DFT results

At the PET-OMAD-S (machine-learned potential) level, Cd₄Hg₂SSe₅ (P3m1, #156) (+0.8% biaxial strain in the (11-20) plane) shows a ΔE vs. the undeformed cell of 0.747 meV/atom and an average in-plane normal stress (+ tensile, − compressive) of 0.547 GPa.
At the Tersoff (force field) level, wurtzite gallium monoarsenide (P6₃mc, #186) (+3.6% uniaxial strain along [11-20], other dimensions held) shows a ΔE vs. the undeformed cell of 10.65 meV/atom and a uniaxial stress (+ tensile, − compressive) of 4.049 GPa.